First-principles data

| crystal | system | theory | remark | core-level Cl 2p3/2 binding-energy shift (relative to Cl bonded to Ge in gaseous GeCl4) [eV] |
|---|---|---|---|---|
| amorphous HfO2 surface at a coverage of 6.7 OH per nm² | Cl atom (in Cl3Ge; bonded to Ge; one of 3 alike) of reacted GeCl4 (split into Cl3Ge (on O) and Cl (on Hf)), coverage 0.84 per nm² | HSE06 ΔSCF on r2SCAN+rVV10 geometries | not checked against measurements; one small patch, and a learned potential made the glass; other products may be lower | -1.79 |